RbCaSnCl5 (space group C2/c)
functional: r2SCAN+rVV10
quadrupole coupling size (Ca): 1.62 MHz
highest NQR line (Ca): 0.321 MHz
field gradient Vzz (Sn): 5.72 ×10²¹ V/m²
field gradient's asymmetry (Sn): 0.79